- Ta$_{2}$CuAgS$_{4}$ [P3m1], 2/2 superlattice: vdW-DF-cx enthalpy of formation -0.98 eV per atom
- MgCdSi2As2P2 [C2], 1 + 1 superlattice: r2SCAN meta-GGA hole effective mass m$_{h}$* harmonically averaged over directions 0.300 m₀
- CrFe [P4/nmm], 2 + 2 superlattice: DFT (PBEsol) (remark: not the ground state) enthalpy of formation 0.08 eV per atom
- CuCo$_{2}$Ge$_{2}$ [Pmma]: r2SCAN meta-GGA enthalpy of formation -0.07 eV per atom
- carbon, 2D form, 2L, parallel orientation, C eclipsing C: r2SCAN+rVV10 computed band-gap energy 0.00 eV
- B$_{2}$CTe, 2D form, 2L, θ = 180°, B atop Te: rev-vdW-DF2 (remark: doubtful) work function Φ 3.28 eV
- ZnHgHf$_{2}$O$_{6}$ [R32], 1/1 superlattice: DFT (PBE) volume per atom 12.5 Å^3/atom
- indium monoselenide, 2D form, bilayer, one layer rotated by 180°, Se directly above Se: DFT (PBEsol) EA 4.40 eV